bismuth indium selenide (BiInSe₂) (R3m, no. 160) by DFT-r2SCAN -> mean electronic permittivity 19.00, mean static permittivity 64.6, mean polar phonon 18 meV, mean phonon 11 meV